First-principles data

1. ZrF3* dissociation to ZrF2* + F* on the (110) face of Al-terminated D0₂₃ (ZrAl3-type) ZrAl3: rev-vdW-DF2 (remark: this method puts whole depositions too far uphill) reaction energy with each species adsorbed separately -0.03 eV
2. surface reaction ZrBr4* + SiI3* → ZrBr3* + SiBrI3* on an Si-terminated (021) slab of ZrSi2 (axes c < a < b): rev-vdW-DF2 (remark: this method puts whole depositions too far uphill; an adsorbed state has a lower form, perhaps behind a barrier) reaction energy with each species adsorbed separately 0.79 eV
3. the reaction Al(N(CH3)2)2* → Al(N(CH3)2)* + N(CH3)2* on Al/Ru-terminated RuAl(110): r2SCAN+rVV10//rev-vdW-DF2 (remark: this method puts whole depositions too far uphill; the slab's lower magnetic state isn't used) reaction energy with each species adsorbed separately 0.25 eV
4. amorphous SiOCN (hydrogen content 11 at.%, cell composition Si40O40N18C10H14), reaction Si-C + HBr → Si-Br + H-C of one molecule with one Si-C bond, lowest located in a site search for this bond type: rev-vdW-DF2 on r2SCAN+rVV10 geometries (remark: the same calculation in r2SCAN+rVV10 missed its lab check on reaction energies; the glass is a bond-switching model) reaction energy ΔE referenced to the isolated molecule and the bare glass, negative if favorable -2.18 eV
5. germanium (100)-(2×1) with a single hydrogen on each dimer atom, etch step (*Ge)2GeF2 + F(g) → (*Ge)GeF3 + *Ge• (F• breaking the Ge-Ge back bond; once the site has reacted with 1 HF), cell area 1.28 nm²: HSE06-D3(BJ)//r2SCAN+rVV10 (remark: not checked against measurements; its electronic state is in doubt) ΔE_rxn (separated reactants → product) -2.95 eV
6. O-transfer step from adsorbed IrO(CH2CHCH2) to the Ir(100) surface, IrO(CH2CHCH2)* → Ir(CH2CHCH2)* + O*: r2SCAN+rVV10//rev-vdW-DF2 (remark: this method puts whole depositions too far uphill) reaction energy with each species adsorbed separately -0.14 eV
7. CH4 dissociation to CH3 + H on Mo(321) with 7.2 preadsorbed CH3 per nm², A = 1.11 nm²: r2SCAN+rVV10//rev-vdW-DF2 (remark: not checked against measurements; the search may have missed a lower arrangement of the layer) reaction energy with each species adsorbed separately -0.57 eV
8. reaction Ru(C6H6)(chd)* + O* → Ru(cyclo[CH2CHCHCHCHCH])(C6H6)* + OH* on Ru(10-11), chd: 1,3-cyclohexadiene: r2SCAN+rVV10//rev-vdW-DF2 (remark: this method puts whole depositions too far uphill; an adsorbate's ring lies on the surface, and has nearly left its metal) reaction energy with each species adsorbed separately -3.31 eV
9. cleavage of AlH(CH3)* into Al(CH3)* and H* on Al/Cu-terminated η2-CuAl(001) (setting with b shortest and a longest): optB88-vdW//rev-vdW-DF2 (remark: this method puts whole depositions too far uphill) reaction energy with each species adsorbed separately 0.30 eV
10. hydroxylated TiO2 (anatase) (001), 4.7 terminal OH/nm^2, reaction O-H* + Zr(NMe2)4 → O-Zr(NMe2)3* + HNMe2 (first ligand exchange), surface supercell of 1.28 nm²: r2SCAN+rVV10 (remark: not checked against measurements) ΔE_rxn from the separated reactants to the separated products, at the most favourable site found -2.17 eV
11. the reaction C2H5* + O* → CH3CH* + OH* on Rh(100): RPBE//rev-vdW-DF2 (remark: not checked against measurements) reaction energy with each species adsorbed separately -0.37 eV
12. surface reaction Si2H6(ads) → 2 SiH3(ads) on Ni/Si-terminated NiSi(111) with 8.6 CO per nm² coadsorbed, A = 1.16 nm²: optB88-vdW//rev-vdW-DF2 (remark: not checked against measurements; the surface itself rearranges; the layer rearranges into a higher form than its reference, and a lower one may exist) reaction energy with each species adsorbed separately -0.51 eV
13. H loss from Si3H8* to give SiH3SiHSiH3* and H* on the Si-terminated (112) facet of tetragonal-phase MoSi2 already carrying 5.6 I adatoms per nm², A = 1.24 nm²: rev-vdW-DF2 (remark: not checked against measurements; the surface itself rearranges; the layer rearranges into a higher form than its reference, and a lower one may exist; the search may have missed a lower arrangement of the layer) reaction energy with each species adsorbed separately 0.00 eV
14. elementary step Al(CH3)2Cl* + * → Al(CH3)2* + Cl* on Ni2Al3(10-11) with Al termination: optB88-vdW//rev-vdW-DF2 (remark: this method puts whole depositions too far uphill) reaction energy with each species adsorbed separately -0.02 eV
15. clean (-111)-oriented slab of monoclinic ZrO2, ligand transfer O* + PCl3 → O-PCl2* + Cl*, which hands Cl to a top Zr atom (originally bonded to 6 O), cell area 1.33 nm²: RPBE//r2SCAN+rVV10 (remark: not checked against measurements; the ligand ends on another atom) reaction energy relative to the separated reactants, at the most favorable site found -1.06 eV
16. otherwise H-covered Si(001)-(2×1) with SB steps (rebonded), reaction Cl* + H* → HCl(g) (recombinative desorption) at the two atoms of the upper terrace's last dimer (Si-Cl and Ge-H), surface supercell of 4.73 nm²: HSE06-D3(BJ)//r2SCAN+rVV10 (remark: not checked against measurements) net reaction energy to the desorbed, separated products 2.61 eV, E_rxn, adsorbed final state, no desorption 2.31 eV, E_des of the gaseous product 0.30 eV
17. bare Cu2O(111), etch step COF2(g) → COF (on 1 Cu and 1 O) + F (on 2 Cu), with the surface's Cu-Cu formed, and Cu-Cu, Cu-Cu, Cu-O and Cu-O parted (COF2 breaking its C-F bond), 1.24 nm² cell: r2SCAN+rVV10 (remark: not checked against measurements; the reference surface relaxed to a lower form; the surface is metastable, as it has a lower form) ΔE_rxn (separated reactants → product) -1.97 eV
18. HCO* dissociation to CO* + H* on the HfN(100) surface exposing both Hf and N: RPBE//rev-vdW-DF2 (remark: not checked against measurements) reaction energy with each species adsorbed separately 0.10 eV
19. the reaction Ti(N(CH3)2)2Cl2* → Ti(N(CH3)2)2Cl* + Cl* on Si-terminated C49-TiSi2(021) (axes a < c < b): rev-vdW-DF2 (remark: this method puts whole depositions too far uphill) reaction energy with each species adsorbed separately -0.40 eV
20. LaAlO3 with an amorphous structure, reaction La-O + HCl → La-Cl + H-O of one molecule with one La-O bond, at one typical 2.7 Å bond of the attacked LaO7 unit, leaving-group O attached to 2 Al and 2 La, its other bonds at 77°, 92° and 134° to this one: rev-vdW-DF2 on r2SCAN+rVV10 geometries (remark: the same calculation in r2SCAN+rVV10 missed its lab check on reaction energies; a learned potential made the glass; other bonds change too; the search is unsure in glasses with a metal; the molecule falls apart with no barrier; the attacked bond doesn't fully break; includes a lasting rearrangement of the glass) reaction energy ΔE referenced to the isolated molecule and the bare glass, negative if favorable -0.32 eV
21. NH2/OH/NH-terminated a-Si2N2O (1.7, 3.4 and 3.4 groups/nm², respectively), etch step (*O)Si(OH)3 + H2O(g) + H2O(g) → *OH + H2O(g) + Si(OH)4(g) (H2O breaking the last Si-O back bond, with a second H2O as the proton's relay; once the site has reacted with 2 H2O), reacting Si initially has O nearest neighbors at 1.62, 1.62, 1.63 and 1.63 Å and loses its bond to the one at 1.62 Å, 1.18 nm² cell: r2SCAN+rVV10 (remark: not checked against measurements; its edge-sharing tetrahedra may be unusually reactive; one patch of a glass that a learned potential made; one site of one small amorphous model; the surface is metastable, as it has a lower form) reaction energy from separated reactants to separated products 0.87 eV, final-state energy relative to the separated reactants (products still adsorbed) -0.84 eV, energy cost of releasing both volatile products from the surface into the gas phase 1.72 eV
22. the reaction cyclo[CH2CH2CHCHCH]* → CpH* + H* on Al/Cu-terminated θ-CuAl2(101): rev-vdW-DF2 (remark: not checked against measurements) reaction energy with each species adsorbed separately 0.39 eV
23. (0001)-oriented 4H-SiC in which every outermost silicon atom carries one hydrogen atom, etch step (*C)SiF3 + HF(g) → *CH + SiF4(g) (HF breaking the last Si-C back bond; once the site has reacted with 2 HF), in-plane cell area of 0.98 nm²: rev-vdW-DF2//r2SCAN+rVV10 (remark: not checked against measurements; may include the relief of strain in an etched pit; on the hexagonally stacked one of this polytype's two terraces; other bonds change too) reaction energy from separated reactants to separated products -2.97 eV, final-state energy relative to the separated reactants (products still adsorbed) -3.27 eV, desorption energy of the gas-phase product 0.30 eV
24. elementary step Al(CH3)Cl* + * → Al(CH3)* + Cl* on NiAl(100) with Al termination: rev-vdW-DF2 (remark: this method puts whole depositions too far uphill) reaction energy with each species adsorbed separately -0.55 eV